formula	space group	case	theory	remark	work function [eV]
Ba2As (110) surface	Fm-3m	thickness t = 16.4 Å	r²SCAN	-	2.40
MgY2Sc	-	slab model of the (110) surface, around 7 angstroms thick, outermost magnesium swapped out for cadmium	r²SCAN	-	2.98
ZnInGa	C2/m	(001) surface, 6.0 Å film	GGA-PBEsol	-	4.20
Zr3Ir2NiZnAl2 (010) surface	Amm2	thickness t = 12.2 Å	HSE	-	4.07
LaCu2 (100) surface	I41/amd	thickness t = 11.9 Å	SG4	-	3.08
HfZrAg (110) surface	I4mm	thickness t = 9.0 Å	GGA-PBEsol	-	3.83
Zr5Fe4Co (110) surface	P4/mmm	thickness t = 6.6 Å	r2SCAN+rVV10	-	4.22
TaPd	P4/mmm	(110) surface, 11.8 Å film	LDA	-	4.59
CaLa2Zn (110) surface	P4mm	thickness t = 7.7 Å	HSE	-	2.82
Hf3SiN (110) surface	Cmcm	thickness t = 9.6 Å	HSE	-	3.65
Ni7Cu2 (11-20) surface	P-31m	thickness t = 4.3 Å	GGA-PBEsol	-	4.91
SrRuSn3	I4mm	(100) surface, 4.8 Å film	TM	-	3.83
La2NiAgZn (010) surface	P21/m	thickness t = 6.7 Å	HSE	-	3.07
TaNi4Ga (100) surface	C2/m	thickness t = 8.5 Å	vdW-DF2	-	4.95
Ca5Pt2	C2/c	(001) surface, 7.5 Å film	r2SCAN+SOC	-	2.83
FeCo3Ga2 (101) surface	P4/mmm	thickness t = 5.4 Å	HSE	doubtful	4.12